DFT results

HfMoN2 (space group P-6m2, No. 187), +2% biaxial strain in the (0001) plane by PBE → average DOS within approximately ±0.2 eV of the Fermi level 0.656 states/eV per atom, ΔE vs. the undeformed cell 12.52 meV per atom, ⟨σ∥⟩ (tension positive) 9.327 GPa
Sr2InVS6 (space group Pmm2, No. 25), at 2 GPa by PBEsol → maximum first-shell bond length around vanadium 2.387 angstrom, volume change -3.889 %
Pd4Cu5Sn3 (space group P3m1, No. 156) by PBE → E_form -0.23 eV atom⁻¹
SbAlP2 (space group R3m, No. 160) by PBE → E_form -0.09 eV atom⁻¹
AgMnGe2O6 (space group P2, No. 3) by PBE+U → E_form -1.67 eV atom⁻¹
AuBr (space group I41/amd, No. 141) by PBE → orientationally averaged effective hole mass (harmonic average) 0.717 m₀
SnHfMoSe6 (space group P3m1) by LDA → average DOS within approximately ±0.2 eV of the Fermi level 0.249 states/eV per atom
ScBiIn2O6 (space group P-3m1, No. 164) by MACE-MPA-0 (machine-learned potential) → mean atomic volume 14.5 Å^3/atom
Mg4ZnS2Te3 (space group R3m) by SCAN → orientationally averaged effective hole mass (harmonic average) 0.392 m₀
ZrTi3O8 (space group P2/m, No. 10), -3% biaxial strain in the (010) plane by PBEsol → lowest ω_opt(Γ) (< 0 if imaginary) -112.0 cm-1, average high-frequency dielectric constant 7.239, direction-averaged n(0) 2.690
LuFeCrO4 (space group R3m, No. 160) by MS2 → average DOS within approximately ±0.2 eV of the Fermi level 0.476 states/eV per atom, spin polarization near the Fermi level -50.42 %, maximum site-projected spin moment 3.791 Bohr magnetons
InGaO3 (space group C2/m, No. 12) by LAK → calculated minimum direct energy gap 2.383 eV [lab value: band gap 3.3 eV (β-Ga2O3 type, approximate)]
ZnSnO2 (space group P4/nmm) by LDA → mean atomic volume 14.0 Å^3/atom
Ge2Si5C5 (space group P3m1, No. 156), at 1 GPa by SCAN → average DOS within approximately ±0.4 eV of the Fermi level 0.201 states/eV per atom
NaLiNb2O6 (space group R3, No. 146) by PBE → lattice parameter along the a axis 5.393 angstrom, cell length c 14.00 angstrom, crystal density 4.402 g/cm^3, average nearest-neighbor distance 1.960 angstrom, shortest Li–X distance (X in the first shell) 2.182 angstrom, maximum first-shell bond length around lithium 2.277 angstrom
WO3 (space group Pm-3m, No. 221), +2% biaxial strain in the (001) plane by PET-OMat-S (machine-learned potential) (remark: without LO-TO splitting) → highest optical phonon frequency at Γ 602 cm-1
Ba2ZrHfO6 (space group P4/mmm) by PBE (remark: doubtful: it includes the strain energy of another functional's geometry) → E_form -3.36 eV atom⁻¹
beta-TaNO, -3% biaxial strain in the (001) plane by PBE → calculated energy gap 1.64 eV [lab value: unstrained TaNO (P21/c): band gap 2.5 eV]
MnFePt2 (space group Pmmm, No. 47), +0.8% uniaxial strain along [010] by PBE → lattice parameter along the a axis 2.769 angstrom, lattice constant b 3.724 angstrom, cell length c 5.533 angstrom, crystal density 14.58 g/cm^3, average nearest-neighbor distance 2.698 angstrom, shortest Fe–X distance (X in the first shell) 2.694 angstrom
Ga8P5N2Sb (space group R3m, No. 160) by PET-OMAD-S (machine-learned potential) → bulk modulus K 84 GPa
TaNbTiN3 (space group P-62m, No. 189) by PBE (remark: doubtful: it includes the strain energy of another functional's geometry) → ΔE relative to the P-6 configuration -3.323 meV per atom
MnFePd3Ni3 (space group P-4m2, No. 115), -2.4% biaxial strain in the (100) plane, other dimensions held by PET-OMat-S (machine-learned potential) → ΔE vs. the undeformed cell 16.98 meV per atom, ⟨σ∥⟩ (tension positive) -8.853 GPa
InGaSe2, sheet by PBEsol → average nearest-neighbor distance 2.554 angstrom, thickness t measured between outermost atomic centres 5.095 angstrom, lattice parameter along the a axis 3.862 angstrom, Se-site bond length averaged over the 3 nearest neighbours 2.556 angstrom
SiGe7 (space group Cm, No. 8) by r2SCAN+rVV10 → mean atomic volume 22.3 Å^3/atom